Computed values

Crystal & Symmetry & Case & Functional & Remark & Result \\
\hline
K₂Li₂PbO₄ & No. 12 & - & DFT (r2SCAN) & - & formation enthalpy -1.65 eV atom⁻¹ \\
(101̄1)-oriented HfNiSi surface & No. 166 & film thickness 10.5 Å & r2SCAN+rVV10 & - & E_vac − E_F 4.09 eV \\
C14N2H6SeS & P1 & - & PBEsol+D3(BJ) & doubtful: it includes the strain energy of another functional's geometry & formation enthalpy 0.09 eV atom⁻¹ \\
In₃Au & No. 225 & - & OFR2 & - & formation enthalpy 0.01 eV atom⁻¹ \\
YInO₃ & No. 185 & Si-for-O substitution (site 3 of 4), site fraction 1/18 & rMS-RPBEl & doubtful: it includes the strain energy of another functional's geometry & substitution energy 7.89 eV \\
M-YTaO4 & C2/c & K substituting for Y, 1 in 8 & DFT (r2SCAN) & - & substitution energy 10.64 eV \\
Cd₇Se₆Te & No. 160 & Ag-for-Cd substitution (site 5 of 7), site fraction 1/21 & DFT (r2SCAN) & - & cell parameter a 4.364 Å; c-axis lattice parameter 75.30 Å; mean dopant-site bond length (CN = 4) 2.638 Å; relative change in volume per atom -0.477 % \\
ScHfGa₆ & No. 123 & - & SOGGA & - & D(E) averaged from about 0.4 eV below to about 0.4 eV above E_F 0.324 states/eV per atom \\